{"formula": "Al2SeS", "sg": "R3m", "case": "+2.4% biaxial strain in the (0001) plane, other dimensions held", "xc": "PBE+D3(BJ)", "harmonic mean of the directional hole effective masses [mₑ]": 0.531, "E_strained − E_unstrained [meV/atom]": 9.870, "mean in-plane stress (negative in compression) [GPa]": 2.812}
{"formula": "tetragonal ScSi2NbO8", "sg": "I-4m2, No. 119", "xc": "DFT-PBE", "harmonic mean of the directional hole effective masses [mₑ]": 2.569}
{"formula": "monoclinic La3LiAu2O6", "sg": "C2/m, No. 12", "xc": "revPBE", "harmonic mean of the directional hole effective masses [mₑ]": 1.764}
{"formula": "rhombohedral KBiO2", "sg": "R-3m, No. 166", "case": "in the unit cell of RbBiO2", "xc": "BLYP", "harmonic mean of the directional hole effective masses [mₑ]": 2.721}
{"formula": "rhombohedral MgZnSi2O6", "sg": "R3, No. 146", "xc": "DFT-r2SCAN", "harmonic mean of the directional hole effective masses [mₑ]": 2.151}
{"formula": "orthorhombic Ge2N2O", "sg": "Imm2, No. 44", "xc": "DFT-PBE", "harmonic mean of the directional hole effective masses [mₑ]": 1.361}
{"formula": "HfGe2TiO8", "sg": "Pmm2", "xc": "optB88-vdW", "remark": "doubtful", "harmonic mean of the directional hole effective masses [mₑ]": 4.024}
{"formula": "trigonal SrMg2P2", "sg": "P-3m1, No. 164", "xc": "PBE+D3(BJ)", "harmonic mean of the directional hole effective masses [mₑ]": 0.332}